Calculated properties

Calculations on LaCo2B2 in I4/mmm, #139 (gap: HSE06, wavelength: 365, period: 100, width: 30, height: 150) with r2SCAN, with independent particles yield a film n at 365 nm of 2.75 and a k (film, λ = 365 nm) of 2.17.
With r2SCAN+rVV10, we obtain for Ge3SiTe6 in P1 a lattice contribution to the thermal conductivity at 300 K, maximized over direction (Boltzmann equation, r2SCAN functional) of 0.85 W m-1 K-1.
With DFT (r2SCAN), we obtain for Li5Sr2Mg2O2F9 in Cmcm, #63 a net magnetic moment μ of 0.00 Bohr magnetons per atom.
Calculations on double perovskite La2MgSnO6 with hybrid DFT (HSE06) yield a heat of formation of -2.89 eV/atom.